Computed values

Compound, Case, Theory, Remark, Adsorption energy before reaction (negative if bound) [eV], Reaction energy (from the separated reactants to the separated products) [eV], "Reaction energy (from the separated reactants to the adsorbed products, before desorption) [eV]", Desorption energy of the gaseous product [eV]
α-cristobalite SiO₂(101) with a single-silanol surface concentration of 4.9 × 10¹⁴ cm⁻², "reaction O-H* + SnMe4 → O-SnMe3* + CH4 (first ligand exchange), 1.63 nm² cell", HSE06-D3(BJ)//r2SCAN+rVV10 with a CCSD(T) cluster correction, not checked against measurements, -0.54, -1.36, -1.51, 0.15